zirconium nitride (space group Fm-3m), He_i, lowest-energy site, He coordinated by 4 N and 4 Zr by r2SCAN -> closest He-N contact 2.06 angstrom, closest He-Zr contact 2.10 angstrom, distance from He to the nearest ideal N lattice site 1.99 angstrom